Simulation summary

We ran ωB97M-V/SMD//B3LYP-D4 on the intermediate in the aqueous cleavage of the Si-O bond of Si(NHSiH3)2(OH)-OSiH3 (a cluster model of silicon oxynitride) by F⁻ (3 further explicit waters, etchant at 1 mol/L, associative path; at this point: adduct) and found that its WBI(Si–O_leaving) is 0.51, its IAO atomic charge at the Si centre is 1.81 e, its net atomic charge of the leaving O from IAO population analysis is -1.02 e and its Wiberg bond index of the newly formed Si–F bond is 0.43.
We ran ωB97M-V/SMD//B3LYP-D4 on the second transition state in the aqueous cleavage of the Si-O bond of Si(OH)2-O in the ring Si(OH)2O(SiH2O)2 (a cluster model of strained SiO2) by HF with H3O⁺ (3 further explicit waters, etchant at 1 mol/L, its parts already together, associative path; at this point: H transfer) and found that its WBI(Si–O_leaving) is 0.41, its IAO atomic charge at the Si centre is 1.92 e and its net atomic charge of the leaving O from IAO population analysis is -0.91 e.
When the first transition state in the aqueous cleavage of the Si-O bond of Si(OSiH3)2(SiH3)-OSiH3 (a cluster model of silicon's native oxide) by F⁻ (3 further explicit waters, etchant at 1 mol/L, associative path; at this point: Si-F forms) is calculated with ωB97M-V/SMD//B3LYP-D4, the WBI(Si–O_leaving) is 0.71, the IAO atomic charge at the Si centre is 1.50 e, the net atomic charge of the leaving O from IAO population analysis is -1.00 e and the bond order (Wiberg) of the nascent Si–F bond is 0.18.
When the intermediate in the aqueous cleavage of the Si-O bond of SiF2-O in the ring SiF2O(SiH2O) (a cluster model of strained SiO2) by OH⁻ (3 further explicit waters, etchant at 1 mol/L, associative path; at this point: adduct) is calculated with ωB97M-V/SMD//B3LYP-D4, the WBI(Si–O_leaving) is 0.65, the IAO atomic charge at the Si centre is 1.95 e and the net atomic charge of the leaving O from IAO population analysis is -1.05 e.
We ran ωB97M-V/SMD//B3LYP-D4 on the third intermediate in the aqueous cleavage of the Si-O bond of Si(OSiH3)F2-OSiH3 (a cluster model of SiO2) by H2F3⁻ (3 further explicit waters, etchant at 1 mol/L, associative path; at this point: adduct) and found that its WBI(Si–O_leaving) is 0.38, its IAO atomic charge at the Si centre is 1.96 e and its net atomic charge of the leaving O from IAO population analysis is -0.85 e.
We ran ωB97M-V/SMD//B3LYP-D4 on the fourth intermediate in the aqueous cleavage of the Si-O bond of SiF3-OSi(OH)3 (a cluster model of SiO2) by HO2⁻ (keeping its O-O bond) (3 further explicit waters, etchant at 1 mol/L, associative path; at this point: adduct) and found that its WBI(Si–O_leaving) is 0.46, its IAO atomic charge at the Si centre is 1.92 e and its net atomic charge of the leaving O from IAO population analysis is -0.97 e.
We ran ωB97M-V/SMD//B3LYP-D4 on the second intermediate in the aqueous cleavage of the Si-O bond of Si(OH)3-OAl(OH)2(H2O) (a cluster model of a silicate of Al) by HF (3 further explicit waters, etchant at 1 mol/L, associative path; at this point: adduct) and found that its WBI(Si–O_leaving) is 0.78, its IAO atomic charge at the Si centre is 1.92 e, its net atomic charge of the leaving O from IAO population analysis is -1.07 e and its Wiberg bond index of the newly formed Si–F bond is 0.48.
We ran ωB97M-V/SMD//B3LYP-D4 on the fourth transition state in the aqueous cleavage of the Si-O bond of Si-OH at a corner of the cage Si4O6, whose other corners bear H (a cluster model of SiO2) by F⁻ (3 further explicit waters, etchant at 1 mol/L, associative path; at this point: Si-O breaks) and found that its WBI(Si–O_leaving) is 0.10, its IAO atomic charge at the Si centre is 1.88 e and its net atomic charge of the leaving O from IAO population analysis is -0.79 e.
When the third transition state in the aqueous cleavage of the Si-O bond of Si(CH(CH3)2)(OH)2-OSiH3 (a cluster model of a low-k film or a silane's monolayer) by HF (3 further explicit waters, etchant at 1 mol/L, associative path; at this point: Si-O breaks) is calculated with ωB97M-V/SMD//B3LYP-D4, the WBI(Si–O_leaving) is 0.17, the IAO atomic charge at the Si centre is 1.84 e and the net atomic charge of the leaving O from IAO population analysis is -0.88 e.
We ran ωB97M-V/SMD//B3LYP-D4 on the first intermediate in the aqueous cleavage of the Si-O bond of Si(OH)2-O in the ring Si(OH)2O(SiH2O) (a cluster model of strained SiO2) by water (3 further explicit waters, in pure water, associative path; at this point: adduct) and found that its WBI(Si–O_leaving) is 0.61, its IAO atomic charge at the Si centre is 1.86 e and its net atomic charge of the leaving O from IAO population analysis is -1.02 e.
We ran ωB97M-V/SMD//B3LYP-D4 on the first transition state in the aqueous cleavage of the Si-O bond of Si(OH)3-OZr(OH)3 (a cluster model of a silicate of Zr) by HF2⁻ (3 further explicit waters, etchant at 1 mol/L, associative path; at this point: Si-F forms) and found that its WBI(Si–O_leaving) is 0.74, its IAO atomic charge at the Si centre is 1.88 e, its net atomic charge of the leaving O from IAO population analysis is -0.94 e and its bond order (Wiberg) of the nascent Si–F bond is 0.26.
When the first transition state in the aqueous cleavage of the Si-O bond of SiF3-OSiH3 (a cluster model of SiO2) by water (helped by HF) (3 further explicit waters, etchant at 1 mol/L, associative path; at this point: Si-O forms) is calculated with ωB97M-V/SMD//B3LYP-D4, the WBI(Si–O_leaving) is 0.78, the IAO atomic charge at the Si centre is 2.10 e, the net atomic charge of the leaving O from IAO population analysis is -1.02 e and the bond order (Wiberg) of the nascent Si–O bond is 0.13.
We ran ωB97M-V/SMD//B3LYP-D4 on the first transition state in the aqueous cleavage of the Si-O bond of Si(OH)3-OSiH3 (a cluster model of SiO2) by acid hydrolysis with H3O⁺ (1 further explicit water, etchant at 1 mol/L, associative path; at this point: Si-O forms and H transfer) and found that its WBI(Si–O_leaving) is 0.52, its IAO atomic charge at the Si centre is 1.90 e, its net atomic charge of the leaving O from IAO population analysis is -0.91 e and its bond order (Wiberg) of the nascent Si–O bond is 0.28.
When the first transition state in the aqueous cleavage of the Si-O bond of Si(NH2)3-OSiH3 (a cluster model of silicon oxynitride) by H3PO4 (3 further explicit waters, etchant at 1 mol/L, associative path; at this point: Si-O forms) is calculated with ωB97M-V/SMD//B3LYP-D4, the WBI(Si–O_leaving) is 0.67, the IAO atomic charge at the Si centre is 1.79 e, the net atomic charge of the leaving O from IAO population analysis is -1.02 e and the bond order (Wiberg) of the nascent Si–O bond is 0.19.
When the third transition state in the aqueous cleavage of the Si-O bond of Si(OH)F2-OSiH3 (a cluster model of SiO2) by two HF (3 further explicit waters, etchant at 1 mol/L, its parts already together, associative path; at this point: 4 H transfers) is calculated with ωB97M-V/SMD//B3LYP-D4, the WBI(Si–O_leaving) is 0.47, the IAO atomic charge at the Si centre is 2.02 e and the net atomic charge of the leaving O from IAO population analysis is -0.92 e.
We ran ωB97M-V/SMD//B3LYP-D4 on the second transition state in the aqueous cleavage of the Si-O bond of SiH2(OSiH3)-OSiH3 (a cluster model of hydrogen silsesquioxane) by H3PO4 (3 further explicit waters, etchant at 1 mol/L, associative path; at this point: H transfer) and found that its WBI(Si–O_leaving) is 0.40, its IAO atomic charge at the Si centre is 1.33 e and its net atomic charge of the leaving O from IAO population analysis is -0.93 e.